trigonal ZrSnS2Se2 (P3m1)
functional: rev-vdW-DF2
volume: 24.3 Å³/atom

orthorhombic WMoN2 (Pmm2), uniaxial strain ∥ [010]: +1.5%, transverse dimensions constant
functional: DFT (PBEsol)
lowest optical phonon at the zone centre (negative if imaginary): 90.39 cm⁻¹

SnGeSi2O8 (Pm), +2% biaxial strain in the (001) plane, other dimensions held
functional: DFT (PBEsol)
mean in-plane stress, positive in tension: 10.71 GPa

SrCaRu2O6 (I-42m)
functional: LAK
remark: doubtful: it includes the strain energy of another functional's geometry
energy of formation: -2.13 eV/atom

rhombohedral Sc2GaAlO6 (R3)
functional: DFT (PBEsol)
volume: 10.2 Å³/atom

cubic TcO3 (Pm-3m)
functional: r2SCAN+SOC
mean Fermi velocity: 7.769 10⁵ m/s
shear modulus (Hill average): 126.1 GPa
Young's modulus (Hill average): 321.1 GPa
elastic constant C11: 586.4 GPa
elastic constant C12: 60.77 GPa
elastic constant C44: 73.32 GPa

Hf2TiO6 (P-3m1)
functional: LDA (VWN)
calculated smallest direct gap: 1.933 eV

MnFeCo2Pt2Ni2 (P4/mmm), -1.2% biaxial strain in the (001) plane
functional: PET-OMat-S (machine-learned potential)
volume: 12.4 Å³/atom